DFT results

Pd(111) slab
functional: BEEF-vdW, on RPBE's structures
ΔE_ads of H* (DFT, BEEF-vdW): -0.50 eV
ΔE_ads of S* (DFT, BEEF-vdW): -1.68 eV
BEEF-vdW adsorption energy of H relative to that of S: 1.18 eV

PaMnSi2 in Cmcm
functional: r2SCAN+rVV10
bulk modulus K: 120 GPa

pyrochlore Gd2Hf2O7
functional: r2SCAN+rVV10
bulk modulus K: 186 GPa

NdCu9Sn4(103) slab in I4/mcm
functional: r²SCAN
surface energy: 1.05 J m-2

SrTeO4 in Pbcn
functional: r2SCAN+rVV10
CBM effective mass: 0.55 m_e

Li5Sr3Cd2 in Cmmm
functional: r2SCAN+rVV10
remark: the magnetic order is undecided
net magnetization: 0.07 μ_B/atom

NaHf4N5 in I4/m, (001) surface
functional: r²SCAN
surface energy: 1.31 J m-2

La2MgPdO6 in P21/c
functional: HSE06
net magnetization: 0.00 μ_B/atom

Na2Rh12Si7 in P-6
functional: r²SCAN
D_calc: 8.07 g/cm3
decomposition energy ΔEd (compound minus competing phases): -14 meV/atom
cohesive energy per atom: 5.51 eV/atom
density of states at the Fermi energy: 0.45 per eV per atom

CuAlTeS in Cc
functional: r2SCAN+rVV10
E_form: -0.64 eV/atom

Sr2Hf3O8 in C2/m
functional: HSE06
average volume per atom: 15.2 Å^3/atom

Mn4Ni15Ga in P4/mmm
functional: r²SCAN
net magnetization: 1.16 μ_B/atom

CuScTe2 in C2/m, (100) surface
functional: r2SCAN+rVV10
valence band maximum below the vacuum level: 4.98 eV

HfNb5C6 in C2/m, B at an interstitial site
functional: r²SCAN
total magnetic moment of the cell with one extra B atom relative to the pristine cell: 0.00 μ_B

TlBiO2 in C2/c
functional: rev-vdW-DF2
net magnetization: 0.00 μ_B/atom

AgCdGaTe3 in C2221
functional: DD-RSH-CAM with spin-orbit coupling
calculated band-gap energy: 1.35 eV

CsSmCdSe3 in Cmcm
functional: r2SCAN+rVV10
acceptor ionisation energy in the hydrogen-like model: 156.4 meV
acceptor Bohr radius: 4.4 angstrom
static permittivity εs in the screened Coulomb potential of a point charge: 11.1

HfRhSi in Pnma, Ge at infinite dilution
functional: r²SCAN
solution energy of Ge on the Si site: -0.92 eV
enthalpy of solution of Ge substituting for Si at the solubility limit: -0.01 eV
ΔV per Ge-for-Si substitution: 2.1 Å3

Li5GeP3 in C2/c
functional: r²SCAN
shear modulus μ: 33 GPa
modulus of elasticity: 78 GPa

MgIn2O4 in Imma
functional: r²SCAN
static relative permittivity: 10.1

Cu63Sb in Fm-3m
functional: r²SCAN
bulk modulus K: 159 GPa

BaMo(PO4)2 in C2/m
functional: r2SCAN+U
net magnetization: 0.00 μ_B/atom

Nd3CuGa3 in C2/m
functional: r²SCAN
average volume per atom: 23.8 Å^3/atom

NaTlO2 in R-3m
functional: r2SCAN, over all directions
CBM effective mass: 0.27 m_e